Task: estimate the r2SCAN+rVV10 result for the band of the bend of OH bonded to Si (mixed with the Si-O stretch of OH bonded to Si; the higher in wavenumber of 2 such; one mode per cell) at the reacting site after the step O-SiMe3* + ZrCl4 → O-ZrCl3* + SiMe3Cl (earlier: SiMe3(NMe2) binds at O-H and loses NMe2 as HNMe2) on low-cristobalite SiO2(101) (single-silanol coverage: 4.9 nm⁻²) (simulation cell of 1.6 nm²) (remark: not checked against measurements; the product may have lower forms).
Answer: IR intensity per cell with the field normal to the surface 45 km/mol